We ran r2SCAN on Cd₂MgHg₂ZnS₆ (#8) (-2% biaxial strain in the (001) plane) and found that its lattice constant a is 14.83 Å, its lattice constant b is 3.997 Å, its lattice constant c is 9.916 Å, its density is 5.311 g/cm³, its mean distance to the nearest neighbour is 2.442 Å and its shortest distance from Hg to its first shell of neighbours is 2.518 Å.